Calculated properties

We ran DFT-PBEsol on CoNiSi$_{4}$ in R-3m and found that its unit-cell edge length a is 3.771 Å and its lattice constant c is 18.49 Å.
Measurements on PbS (Fm-3m) find a = 5.936 Å (halite, 298 K). We ran DFT-PBEsol on galena (lead(II) sulfide) in Fm-3m and found that its unit-cell edge length a is 5.898 Å.